[WC] Ba5Bi3 (P63/mcm, No. 193), +2% [1-100] uniaxial strain, lateral dimensions fixed (remark: doubtful): DOS near E_F (about ±0.4 eV) = 0.382 states/eV per atom
[LDA] ordered PtS0.25Se0.75Te (P3m1, No. 156): DOS near E_F (about ±0.4 eV) = 0.349 states/eV per atom
[rev-vdW-DF2] Pb3Ta3C4Ge2 (P3m1, No. 156), in the unit cell of Sn3Ta3C4Ge2: DOS near E_F (about ±0.4 eV) = 0.445 states/eV per atom
[revTPSS] LaSn2 (Cmce, No. 64): DOS near E_F (about ±0.4 eV) = 0.653 states/eV per atom
[LDA] Hf3CN2 (C2/m, No. 12): DOS near E_F (about ±0.4 eV) = 0.250 states/eV per atom
[r²SCAN+rVV10] TiTa7Al2C6 (P3m1, No. 156), -1.5% biaxial strain parallel to (0001): DOS near E_F (about ±0.4 eV) = 0.244 states/eV per atom
[PBE] ordered Ga0.5Al2.5N2As (P3m1, No. 156), (0001) plane strained biaxially by +3%, remaining dimensions unchanged: DOS near E_F (about ±0.4 eV) = 0.099 states/eV per atom, strain energy = 19.64 meV/atom, average in-plane normal stress (+ tensile, − compressive) = 6.894 GPa
[PBEsol] ordered Ta0.25Nb0.75Co2 (P3m1, No. 156), ferromagnetic (11-20) planes stacked antiferromagnetically: DOS near E_F (about ±0.4 eV) = 1.455 states/eV per atom, DOS spin polarization near E_F = -4.89 %, highest spin magnetic moment among all atomic sites = 0.402 Bohr magnetons, total energy with respect to the ferromagnetically initialised solution = 0.02 meV per Co atom